Computed values

Task: estimate the DFT-HSE06 result for trigonal CaH₂S₂ (#164).
Answer: calculated direct gap Eg,dir 5.015 eV

Q: What does r2SCANh give for monoclinic LiH₃O₂ (#12) (-1.5% biaxial strain in the (001) plane)?
A: The calculated direct gap Eg,dir is 6.753 eV.

Task: estimate the WC result for trigonal YLaGeN₂O₂ (#156).
Answer: calculated direct gap Eg,dir 1.483 eV

Q: What does DFT-HSE06 give for Mg2Pb5S5Se2 (R3m)?
A: The calculated direct gap Eg,dir is 1.048 eV and the directionally averaged hole effective mass (harmonic mean) is 0.191 m_0.

Q: What does DD-r2SCANH give for trigonal Zn₂PbSrO₂S₂ (#156) (+2.4% uniaxial strain along [11-20], other dimensions held)?
A: The calculated direct gap Eg,dir is 3.730 eV and the median optical excitation energy is 7.433 eV.

Task: estimate the r2SCAN+D3(BJ) result for cubic GeF₄ (#217) (at 3 GPa).
Answer: calculated direct gap Eg,dir 6.187 eV

Q: What does N12-SX give for monoclinic ZrBaGeO₅ (#15)?
A: The calculated direct gap Eg,dir is 5.558 eV and the median optical excitation energy is 11.36 eV.

Q: What does DFT (LDA) give for monoclinic C₁₀H₁₀F₆IN₂P (#12)?
A: The calculated direct gap Eg,dir is 3.374 eV.